{"formula": "α-tin(II) oxide", "case": "biaxial ε∥ = +0.5%, (001) plane", "xc": "DFT (LDA)", "remark": "without LO-TO splitting", "highest phonon wavenumber at q = 0 (without LO–TO splitting) [cm-1]": 464}